DFT-PBEsol predicts that U<sub>2</sub>PN<sub>2</sub> in P-3m1 has a lattice constant a of 3.735 Å and a lattice constant c of 6.420 Å. As measured, it has a = 3.802 Å (hexagonal La2O3 type).
DFT-PBEsol gives Mg substituting for Sc (site 3 of 3) in Sc3InAl3N7 in Cm (1 in 9) a substitution energy of 3.1 eV.